Calculated properties

1. InCuTeS (space group R3m): r²SCAN+rVV10 bulk elastic modulus 61 GPa
2. (HCl)(Cl2) (space group P-1): r²SCAN with spin–orbit coupling spin splitting of the valence band 0.00 meV, valence-band spin-splitting coefficient α 0.00 eV Å, spin-orbit-induced spin splitting in the conduction band 0.00 meV, spin-splitting parameter α of the conduction band 0.00 eV Å
3. Y2VO5 (space group P212121): r²SCAN+U shifted to the HSE06 gap E$_{onset}$ (direct absorption, α = 1/μm) 2.97 eV, calculated blueshift of the absorption onset from the bandgap 0.25 eV, E$_{onset}$ (direct absorption, α = 10/μm) 3.18 eV, direct absorption coefficient at 589 nm 0.00 per μm, maximum theoretical PV efficiency for a 0.5-micrometer-thick absorber (direct absorption only) 4.2 %
4. AgCuSrAs$_{2}$ (space group P4/nmm): r2SCAN meta-GGA bandwidth of hyperbolic dispersion 1.03 eV, average interband dielectric loss factor ε″ over the 800–2500 nm band 14
5. AuPd$_{2}$Nb (space group Pm): r2SCAN meta-GGA D(E$_{F}$) with spin-orbit interaction 0.56 per eV per atom
6. Zn$_{3}$As$_{2}$O$_{6}$ (space group P2$_{1}$/c): r2SCAN meta-GGA shear modulus of elasticity 17.5 GPa, Young's modulus 44.6 GPa, Poisson's ratio ν 0.27, ρ$_{calc}$ 4.33 g/cm3, bulk modulus (K) 31.4 GPa, elastic anisotropy index Aᵁ 0.91; vs lab value: Zn3As2O6 (reinerite, Pbam): density 4.27 g/cm³ (specific gravity)
7. Sn$_{2}$Pt$_{2}$NbLa (space group Pmn2$_{1}$): r2SCAN meta-GGA 5d-projected electron count per La site in the occupied bands 2.3, DOS-weighted average of E − E$_{VBM}$ over occupied La 5d states -2.33 eV, 4f-projected electron count per La site in the occupied bands 0.2, DOS-weighted average of E − E$_{VBM}$ over occupied La 4f states -2.22 eV, 4d-projected electron count per Nb site in the occupied bands 4.1, DOS-weighted average of E − E$_{VBM}$ over occupied Nb 4d states -2.57 eV
8. Hf$_{3}$Te$_{2}$ (space group I4/mmm): r²SCAN+rVV10 bulk elastic modulus 56 GPa
9. K2Na2Sb2F10·3H2O (space group Cmcm): r²SCAN shifted to the HSE06 gap E$_{onset}$ (direct absorption, α = 1/μm) 6.20 eV, calculated blueshift of the absorption onset from the bandgap 0.14 eV, E$_{onset}$ (direct absorption, α = 10/μm) 6.31 eV, direct absorption coefficient at 589 nm 0.00 per μm, maximum theoretical PV efficiency for a 0.5-micrometer-thick absorber (direct absorption only) 0.0 %
10. Ti$_{2}$RhS$_{4}$ (space group C2/m): r2SCAN meta-GGA 4d-projected electron count per Rh site in the occupied bands 8.0, occupied Rh 4d band centre relative to E$_{F}$ -2.92 eV, 3d-projected electron count per Ti site in the occupied bands 2.8, occupied Ti 3d band centre relative to E$_{F}$ -3.09 eV, 3p-projected electron count per S site in the occupied bands 4.5, occupied S 3p band centre relative to E$_{F}$ -4.48 eV
11. Ga$_{2}$AuSr$_{8}$ (space group Cm): r2SCAN meta-GGA magnetization M 0.07 μ_B/atom
12. HoPmNa$_{2}$S$_{4}$ (space group P2/m): r2SCAN meta-GGA electron effective mass along b 0.51 m₀, conduction-band effective mass along a 0.53 m₀, electron effective mass perpendicular to the ab plane 0.78 m₀